Calculated properties

Mg-doped GaP (2×10¹⁶ cm⁻³) under +0.6% strain was studied in effective-mass theory with HSE06 parameters and dopant level (remark: the next with an even envelope), where its energy splitting to the next level equals 32.6 meV.
Ge-doped GaAs (2×10¹⁶ cm⁻³) under +0.6% strain was studied in VASP (r2SCAN) (remark: the next with an even envelope), where its energy splitting to the next level equals 19.1 meV.
Within VASP (PBEsol), GaAs containing 6×10¹⁵ beryllium atoms/cm³ (remark: the next with an even envelope) is found to have an energy splitting to the next level of 0 meV.
Ga-doped Si (3×10¹³ cm⁻³) under +0.3% strain was studied in VASP (r2SCAN) (remark: the next with an even envelope), where its energy splitting to the next level equals 22.0 meV.